Simulation summary

tetragonal Mg2ZrLi (space group P4/mmm) | PBEsol | θ_D from the mean sound velocity 321.9 K
tetragonal Ca2La4Pb2ON (space group I4/mmm), on the lattice of Ca2La4Sn2ON | HSE06 | calculated energy band gap 0.0 eV
In4PAsSb2 (space group I-42m) | LDA | E_f -0.1 eV atom⁻¹
hexagonal Ti3N (space group P6322) | HSE06 | DOS within ~0.2 eV of E_F 0.229 states/eV per atom | Hill shear modulus 84.45 GPa | Young's modulus E in the Hill approximation 219.3 GPa | elastic stiffness c11 290.9 GPa | elastic stiffness c12 143.7 GPa | elastic stiffness c13 100.7 GPa